DFT results

1. methylated a-SiO2 (SiOCH model) with 2.8 Si-CH3 and 1.4 OH per nm², tricarbonyl(trimethylenemethane)ruthenium adsorbed, 1.45 nm² cell: transition-state theory on r2SCAN+rVV10 (remark: not checked against measurements; one patch of a glass that a learned potential made; the slab may have a lower form) activation energy for molecular desorption from the Arrhenius equation at 250 °C 0.50 eV, log10 of the desorption prefactor of the molecularly adsorbed species in s⁻¹ at 250 °C 17.4, log10[k_des,mol (s⁻¹)] at 150 °C 11.4, log10[k_des,mol (s⁻¹)] at 250 °C 12.6
2. W (110), bare, Mo(CO)6 adsorbed on a full inhibitor layer of butyl(dimethylamino)dimethylsilane (bound by SiMe2(nBu)(NMe2) → SiC8H20N* + ½ H2; 2.0 per nm²), less one molecule per cell,, 1.48 nm² cell: transition-state theory on optB88-vdW//r2SCAN+rVV10 (remark: not checked against measurements; its electronic state is in doubt; with estimated vibrations) activation energy for molecular desorption from the Arrhenius equation at 250 °C 0.64 eV, log10[k_des,mol (s⁻¹)] at 150 °C 8.8, log10[k_des,mol (s⁻¹)] at 250 °C 10.3, log10[k_des,mol (s⁻¹)] at 350 °C 11.3
3. a-Si3N4 with 4.3 NH2/nm² and 4.3 NH/nm², methoxo(methyl)bis(methylcyclopentadienyl)hafnium adsorbed on a full inhibitor layer of butanal (bound by butanal → C4H8O*; 0.9 per nm²), 1.16 nm² cell: transition-state theory on r2SCAN+rVV10 (remark: not checked against measurements; one patch of a glass that a learned potential made; the slab has a lower form; with estimated vibrations) activation energy for molecular desorption from the Arrhenius equation at 250 °C 0.96 eV, log10 of the desorption prefactor of the molecularly adsorbed species in s⁻¹ at 250 °C 18.8, log10[k_des,mol (s⁻¹)] at 150 °C 7.3, log10[k_des,mol (s⁻¹)] at 250 °C 9.5, log10[k_des,mol (s⁻¹)] at 350 °C 11.0